Simulation summary

Compound  Symmetry  Theory  Remark  Formation energy from the elements [eV atom⁻¹]
Fe4 Hf1 Ta1  F-43m, No. 216  r2SCAN+rVV10  -  -0.16
ZrW2  P63/mmc  GGA-PBEsol  -  -0.11
La3 N1 Zn1  R-3c, No. 167  r2SCAN+D3(BJ)  doubtful: it includes the strain energy of another functional's geometry  -0.81
Ta5 Ti1  P-6m2, No. 187  GGA-PBEsol  -  0.20